{"formula": "(001) face of monoclinic HfO₂, reconstructed while bare and then modified by replacing O with 2 Cl at 0.9 per nm²", "case": "recoil ejection of Cl from the surface, kick along the outward normal to the Cl atom, which has 1 Cl-Hf bond to the surface and is outermost, 1.06 nm² cell at 0 K", "xc": "r2SCAN+rVV10 on r2SCAN geometries", "remark": "not checked against measurements", "frozen-atom removal energy (to take neutral Cl far away with every atom frozen) [eV]": 5.75}
{"formula": "O/Al(110) at a coverage of 4.4 atoms/nm²", "case": "recoil ejection of O from the surface, kick along the outward normal to the O atom, which has 2 O-Al bonds to the surface and is outermost, 0.90 nm² cell at 0 K", "xc": "RPBE on r2SCAN geometries", "remark": "the same calculation in r2SCAN missed its lab check on differences between elements' cohesive energies", "frozen-atom removal energy (to take neutral O far away with every atom frozen) [eV]": 8.00}